{"compound": "Zn₂Ta₃Zr", "space_group": "Fmm2, orthorhombic", "method": "HSE06", "near-Fermi-level density of states (DOS, window half-width ≈ 0.2 eV) [states/eV per atom]": 0.638}
{"compound": "SnV₂", "space_group": "I4/mmm, tetragonal", "method": "rVV10", "near-Fermi-level density of states (DOS, window half-width ≈ 0.2 eV) [states/eV per atom]": 0.705, "⟨vF⟩ [10⁵ m/s]": 3.160}